Computed values

orthorhombic BaCu3O4 (space group Cmmm, #65), (010) biaxial strain, ε = +1%
functional: r2SCAN
longest distance from Ba to its first shell of neighbours: 2.828 Å
strain normal to the (010) plane: -0.491 %